DFT results

compound, system, functional, remark, reaction energy (each species adsorbed separately) [eV]
reaction Ni(CH2CHCH2)(Cp)* → Ni(cyclo[CCHCHCHCH])(CH2CHCH2)* + H* on Al/Ni-terminated NiAl(110) precovered with 3.2 I per nm², 0.94 nm² cell, rev-vdW-DF2, "this method puts whole depositions too far uphill; the layer rearranges into a higher form than its reference, and a lower one may exist", -0.50